DFT results

When C4H6O4 (P21/c) is calculated with r²SCAN+rVV10, the specific heat cv at 298 K is 1.11 J/g·K.

We ran r2SCAN meta-GGA on SnNb2O6 (C2/c) and found that its specific heat cv at 298 K is 0.435 J/g·K.